| formula | symmetry | system | method | remark | net magnetic moment [μB/atom] |
|---|---|---|---|---|---|
| Au<sub>2</sub>Pt<sub>9</sub>Mn | P4/mmm | - | PBEsol | - | 0.38 |
| NiMg<sub>4</sub>O<sub>5</sub> | C2/m | magnetic configuration: parallel | PBEsol+U | - | 0.20 |
| Mo<sub>2</sub>MnMgO<sub>8</sub> | P2 | +1% biaxial strain in (010), no Poisson relaxation | r2SCAN | - | 0.42 |
| Co<sub>3</sub>Mo | P4/mmm | - | vdW-DF2 | - | 0.92 |
| Al<sub>2</sub>PtEu | R-3m | - | HSE12s | - | 1.93 |
| MnAu9Cu2 | P4/mmm | - | PBEsol | - | 0.37 |
| Al<sub>5</sub>Ni<sub>3</sub>PtCo | I4/mmm | - | r2SCAN | - | 0.17 |
| CaCrCoC2 | I-4m2 | spins 120° spiral | r2SCAN | - | 0.00 |
| Co<sub>7</sub>Cr | P4/mmm | - | r2SCAN | - | 1.86 |
| FeY<sub>2</sub>C | Immm | +1% biaxial strain in (001), no Poisson relaxation | PBEsol | - | 0.20 |
| LuVPO | Pmma | +1% biaxial strain in the (100) plane | PBEsol | - | 0.00 |
| Ni<sub>6</sub>FeGe | P4/mmm | +1.6% axial strain in the [001] direction | PBEsol | - | 0.67 |
| Zr5Cr | Cmmm | - | PBEsol | doubtful: it relaxed to a cell whose proportions differ from the given one's by over 8% | 0.07 |
| BiCrS<sub>2</sub> | R-3m | - | r2SCAN | - | 0.00 |
| Ni<sub>5</sub>Co | P-62m | - | r2SCAN | - | 0.89 |
| Fe<sub>7</sub>Nb<sub>6</sub> | R-3m | - | HSE06 | - | 1.25 |
| CuCa<sub>2</sub>F<sub>8</sub> | C2/m | (010)-plane biaxial strain: +3% | AM05 | - | 0.00 |
| Ni<sub>4</sub>Pt<sub>3</sub>Fe | Immm | - | vdW-DF2 | - | 0.87 |
| HfPr<sub>2</sub>N<sub>2</sub>S<sub>2</sub> | I4/mmm | - | r2SCAN | - | 0.57 |
| Ir<sub>3</sub>FeMn<sub>4</sub> | I4/mmm | - | HSE06 | - | 2.64 |
| Fe2PdNi5 | Pbam | +0.5% biaxial strain in the (001) plane | N12 | - | 1.12 |
| fluorite AmO<sub>2</sub> | - | - | LDA+U | - | 1.67 |
| Mn2RuAuSb2 | P-4m2 | +2% uniaxial strain along [110] | LDA | - | 1.17 |
| Ni<sub>2</sub>Pt<sub>2</sub>CoCu<sub>3</sub> | Pmmm | - | r2SCAN | - | 0.50 |